DFT results

HISS gives a magnesium–boron defect pair (Mg_{Si}–B_{Si}) in 4H-SiC (both on k sites of Si, spin moment 1 μB in charge state -2 and 0 μB in charge state -3, metastable in charge state -3) (remark: the pair isn't bound at some charges; this method missed its lab check) a (2-/3-) charge transition level above the VBM of 2.47 eV and a (2-/3-) charge transition level below the CBM of 1.21 eV.
HSE06 hybrid DFT gives Mg on In's site next to interstitial F in bixbyite In2O3 (Ia-3) (charge -1, spin 1/2, on the In site with 6 O at a mean 2.18 Å, about C1 symmetry, nucleus: In with 6 O at 2.13 to 2.26 Å, 2.26 Å from the atom with the most spin) (remark: a lower, rearranged state exists) an indium-115 quadrupole coupling constant eQV_zz/h of 99.2 MHz, an EFG asymmetry (Vxx − Vyy)/Vzz of 0.49, a site spin magnetisation (Voronoi-cell integration) of -0.004 electrons, a l = 0 projected spin population in the atom's PAW sphere of -0.003 electrons and a Np↑ − Np↓ in the atom's PAW sphere of -0.004 electrons.
r²SCAN with half a core hole predicts that an O atom (of a hydroxyl; neighbours Zn at 1.96 Å (which has 4 O), In at 2.03 Å (4 O); H at 0.993 Å; 0.99 Å from the defect) at interstitial H (charge +1; as a hydroxyl; nearest metals Zn at 2.5 Å, Ga at 2.7 Å, In at 2.8 Å, Zn at 3.0 Å and Zn at 3.1 Å) in amorphous phase of In-Ga-Zn-O with 1:3:6 cation stoichiometry (remark: such values missed their lab check; a learned potential made the glass) has an O K-edge NEXAFS onset shift referenced to the same atom without the defect of 1.44 eV and an O K-edge XANES centroid shift (same atom, with defect minus without) of 1.79 eV.
TASK predicts that near-interface In_Al in an a-Al2O3/a-InGa3Zn2O8 stack (interface 1, depth 0.9 Å into a-Al2O3, 6 oxygen neighbors) (remark: one site in one model; shallow levels aren't counted) has an only stable charge state within the gap of amorphous InGa3Zn2O8 of 0.00 e.
PBEsol on HSE06 geometries gives a tellurium–antimony defect pair (Te_{Si}–Sb_{Si}) in diamond cubic Si (charge 0, spin 1/2, about C3v symmetry, nucleus: Si with 4 Si at 2.34 to 2.36 Å, 5.75 Å from the atom with the most spin, mean of 3 alike) (remark: the cell is far too small for this state) a site spin magnetisation (Voronoi-cell integration) of 0.005 electrons.
rev-vdW-DF2 gives O2 on Cl-precovered Ru(0001) (5.9 Cl/nm²) (supercell area of 1.02 nm²) a net Bader charge of the adsorbate of -0.85 e, an adsorption-induced work function shift Δφ of 0.29 eV and a highest harmonic vibrational frequency of the adsorbate of 636 cm-1.
PBE0-D3(BJ)//ωB97X-D3(BJ) gives the gas-phase reaction between Ga(C2H5)3 and atomic Cl yielding Ga(C2H4)(C2H5)2 and HCl by abstraction an enthalpy of reaction at 298 K of -63.6 kJ mol⁻¹.
r2SCAN meta-GGA predicts that bulk InAs (F-43m) in which 3.12% of the indium sites are occupied by yttrium (impurity density 5.6×10²⁰ cm⁻³) (neutral dopant repeated periodically, cell clamped at the dopant-free r2SCAN+rVV10 lattice, SO coupling ignored) (remark: not checked against measurements) has a ΔE_VBM (doped minus undoped, host cores aligned) of -0.065 eV, a spectral weight PKm(k) of the valence band edge state of 97 %, an yttrium character of the valence band edge of 2.4 %, a host-core-aligned shift of the conduction band minimum (CBM) with doping of 0.088 eV, a spectral weight retained by the conduction band edge of 93 % and an yttrium character of the conduction band edge of 0.5 %.
LAK on r²SCAN geometries predicts that an H atom (neighbours Zn at 1.62 Å (which has 3 O), Zn at 1.66 Å (3 O), Zn at 2.02 Å (4 O); nearest O at 2.37 and 2.42 Å) at interstitial H (charge -1; as H on metal; nearest metals Zn at 1.6 Å, Zn at 1.7 Å, Zn at 2.0 Å, Zn at 2.6 Å and Zn at 3.4 Å) in a-InZnO (In:Zn = 1:3) (remark: such values missed their lab check, which had only other elements; a learned potential made the glass; usually not the lowest form at this charge; the sign means little, as η is near 1) has a ²H quadrupole coupling C_Q (eQV_zz/h) of 0.059 MHz and an electric-field-gradient (EFG) asymmetry η of 0.95.
HSE06 hybrid DFT predicts that a hydrogen–yttrium defect pair (H_{i}–Y_{Hf}) in zircon-type HfSiO4 (charge +1, spin 1/2, about C1 symmetry, nucleus: O with 1 Si at 1.66 Å and 2 Hf at 2.20 to 2.26 Å, 2.43 Å from the atom with the most spin) has a ¹⁷O HFC principal value Aii (lowest in magnitude) of 7.59 MHz, a principal component of A(¹⁷O) with the second-largest magnitude of 8.71 MHz, a ¹⁷O A-tensor eigenvalue of largest magnitude of -137 MHz and a core correction A1c to the ¹⁷O Fermi-contact hyperfine coupling of 40.7 MHz.
PBEsol on r²SCAN geometries gives rhodium diffusion via vacancies in NbC (Fm-3m, No. 225) (substitutional on the Nb site, paired with V_Nb) (remark: not checked against measurements; the ideal crystal is unstable in this method; activation energies built on it missed their lab check) a barrier to long-range 3D migration of 4.58 eV and a highest saddle-point energy for solute jumps, relative to the most stable solute–vacancy pair of 2.30 eV.
LAK on r²SCAN geometries predicts that an In atom (neighbours O at 2.08, 2.08 and 2.20 Å; nearest metal Zn at 3.04 Å; 4.01 Å from the defect) with the most spin in its sphere at an O vacancy holding one H (charge 0; as H on metal; the missing O was bonded to 2 Ga and 1 Zn; nearest metals Zn at 1.8 Å, Ga at 2.0 Å, Ga at 2.8 Å, Ga at 3.7 Å and Ga at 4.0 Å) in low-density a-InGaZnO4 (ρ = 5.24 g/cm³) (remark: not checked against measurements; a learned potential made the glass; the isotropic part lacks core polarization; this form is never the stable one in HSE06) has an isotropic hyperfine constant A_iso of ¹¹⁵In of 6561 MHz, a weakest principal hyperfine coupling to the indium-115 nucleus of 6467 MHz, a ¹¹⁵In hyperfine coupling tensor principal component (intermediate in magnitude) of 6470 MHz and a ¹¹⁵In HFCC (largest-magnitude principal component) of 6747 MHz.